## MgZnGa (P-6m2), (11-20) surface, 10.8 Å film
GGA-PBEsol results
density of states within about 0.2 eV of the Fermi level: 0.387 states/eV per atom

## Ti3Ag (P4/nmm, no. 129), (100) face, d_slab = 7.2 Å
HSE03 results
remark: doubtful: the cells may differ in a second way, such as a distortion that only some of them made, so their differences needn't come from the stated change
density of states within about 0.2 eV of the Fermi level: 0.687 states/eV per atom

## YTaAl (P4/nmm, no. 129), (100) face, d_slab = 4.1 Å
GGA-PBEsol results
density of states within about 0.2 eV of the Fermi level: 1.087 states/eV per atom

## LaNiBN (P4/nmm), (100) surface, 5.6 Å film
GGA-PBEsol results
remark: doubtful
density of states within about 0.2 eV of the Fermi level: 0.524 states/eV per atom